First-principles data

1. tetragonal HfThCl₈ (hafnium thorium chloride) (I-4m2, #119), biaxially strained by +0.5% in the (110) plane: DFT (r2SCAN) unit-cell parameter a 8.237 Å, c-axis lattice parameter 7.488 Å, density 4.537 g/cc, average nearest-neighbor distance ⟨dNN⟩ 2.597 Å, shortest bond length from Hf to its first coordination sphere 2.505 Å, largest Hf–ligand distance in the first coordination shell 2.778 Å
2. CdZn3S2Se2 (R3m), on the lattice of MgZn3S2Se2: DFT (r2SCAN) average nearest-neighbor distance ⟨dNN⟩ 2.390 Å, average of the 4 shortest interatomic distances from the Cd site 2.546 Å
3. cubic Ca₂HgSi (calcium mercury silicide) (Fm-3m, #225): DFT (PBEsol) formation energy from the elements -0.53 eV/atom
4. tetragonal Ti₃IrCo₂ intermetallic (P4/mmm, #123): DFT (r2SCAN) (remark: doubtful) formation energy from the elements -0.62 eV/atom